Computed values

According to hybrid DFT (HSE06), Tl2Mg2(SO4)3 in P213 has an atomic volume of 14 Å³ per atom.

At the r2SCAN+U level, BaAl$_{2}$VO$_{6}$ in Cmc2$_{1}$, no. 36 shows a bulk modulus B$_{0}$ of 116 GPa.